Computed values

r2SCAN gives N hopping between interstitial positions in Ni2Al3 intermetallic (P-3m1) (remark: not checked against measurements; the lowest interstitial has a host atom off its site, which may take a high barrier to reach; in the undisturbed crystal it would dissolve less, bind to vacancies more strongly and perhaps move faster; the barrier within one plane is at rougher settings; one hop wasn't confirmed by a DFT saddle, so a barrier may be higher; reaching this path from the most stable site may cost more) a classical (001) in-plane migration barrier (no ZPE) of 0.71 eV and an energy barrier to diffusion parallel to the (001) plane including zero-point vibrational energy of 0.68 eV.
r2SCAN+rVV10 on rescaled r2SCAN geometries gives Cl hopping between interstitial positions in Ti (P6_3/mmc) (remark: not checked against measurements) a classical (001) in-plane migration barrier (no ZPE) of 1.25 eV and a diffusion barrier in the (001) plane with r2SCAN zero-point correction of 1.23 eV.
PBEsol on rescaled r2SCAN geometries predicts that He hopping between interstitial positions in palladium silicide Pd2Si (P-62m) (remark: not checked against measurements) has a classical (001) in-plane migration barrier (no ZPE) of 1.52 eV and a diffusion barrier in the (001) plane with r2SCAN zero-point correction of 1.52 eV.
r2SCAN predicts that Cl hopping between interstitial positions in tantalum boride TaB2 (P6/mmm) (remark: not checked against measurements; the real crystal is probably full of vacancies, unlike this ideal one; the small cell strains the interstitial, raising its energy; the small cell strains the saddle, raising its energy) has a classical (001) in-plane migration barrier (no ZPE) of 0.91 eV and an energy barrier to diffusion parallel to the (001) plane including zero-point vibrational energy of 0.89 eV.
r2SCAN predicts that S hopping between interstitial positions in tantalum nitride TaN (P-6m2) (host N pushed off its site and replaced by S in the relaxed initial state) (remark: not checked against measurements; the small cell strains the interstitial, raising its energy; the small cell strains the saddle, raising its energy; a lower path may have been missed) has a classical (001) in-plane migration barrier (no ZPE) of 4.94 eV and an energy barrier to diffusion parallel to the (001) plane including zero-point vibrational energy of 4.92 eV.